Calculations on the point defect Zn_Si in orthorhombic BeSiN2 (Pna21) (1 in 8) with HISS yield a calculated width of the largest electronic gap close to EF of 4.888 eV, a calculated E_LUMO − E_HOMO of 1.598 eV, a total magnetic moment per cell of 2 Bohr magnetons and a maximum spin magnetic moment on a single atom of 0.495 Bohr magnetons.
Calculations on Cr4MnMgSe8 (I-4m2) with HSE06 yield a calculated width of the largest electronic gap close to EF of 1.300 eV, a calculated E_LUMO − E_HOMO of 1.300 eV and a maximum spin magnetic moment on a single atom of 4.510 Bohr magnetons.
With r²SCAN0, we obtain for Bi3Sb3Se2Te7 (P3m1) a calculated width of the largest electronic gap close to EF of 1.205 eV and a calculated E_LUMO − E_HOMO of 1.205 eV.
Calculations on the point defect Ba_Sr (5-fold site) in Sr5O4 (I4/m) (1 in 20) with PBEsol yield a calculated width of the largest electronic gap close to EF of 1.614 eV and a calculated E_LUMO − E_HOMO of 0.000 eV.